{"formula": "transition state of the gas-phase ligand exchange Ir(acac)(cod) + Al(CH3)2Cl → Ir(cod)Cl + Al(acac)(CH3)2", "case": "singlet path, step 2 of 2; acac: acetylacetonate, cod: 1,5-cyclooctadiene", "xc": "ωB97X-D3(BJ)", "length of the Ir–O bond that is cleaved in the reaction [Å]": 2.11, "Mayer bond order for the iridium–oxygen bond that undergoes cleavage in the reaction": 0.28, "length of the Al–Cl bond that is cleaved in the reaction [Å]": 2.42, "Mayer bond order for the aluminum–chlorine bond that undergoes cleavage in the reaction": 0.54, "Ir–Cl distance (bond formed in the reaction) [Å]": 2.37, "Ir-Cl Mayer bond order (bond formed by the reaction)": 0.53}